First-principles data

Crystal  Space group  System  Method  HSE06 lattice thermal conductivity κ_lat in the c direction at 300 K from the phonon Boltzmann equation [W m-1 K-1]
Hg2BeTe3  Cmc21  temperature: 300  DFT-HSE06  1.53
ZnAlON  Pmc21  temperature: 300  DFT-HSE06  26.74